## the reaction CH3CH2CH* → CH3CH2C* + H* on Si-terminated C49-TiSi2(021) (axes a < c < b)
harmonic transition-state theory on RPBE//rev-vdW-DF2 results
log10 k$_{fwd}$ (s⁻¹) at 200 °C: 5.7
log10 k$_{fwd}$ (s⁻¹) at 300 °C: 7.0
log10 k$_{fwd}$ (s⁻¹) at 400 °C: 7.9
log10 of the reverse reaction rate per site in s⁻¹ at unit coverages and 300 °C: 4.5

## c-[CCHCHCHCH]* → CHCHCHCHC* on Mo(321)
harmonic transition-state theory on r²SCAN+rVV10//rev-vdW-DF2 results
remark: the same calculation in rev-vdW-DF2 missed its lab check on barriers; the barrier may be far too high, as the path may not begin at the reactant's lowest pose
log10 k$_{fwd}$ (s⁻¹) at 200 °C: 2.9
log10 k$_{fwd}$ (s⁻¹) at 300 °C: 4.7
log10 k$_{fwd}$ (s⁻¹) at 400 °C: 6.0
log10 k$_r$ (s⁻¹) for the reverse reaction at 300 °C: -1.5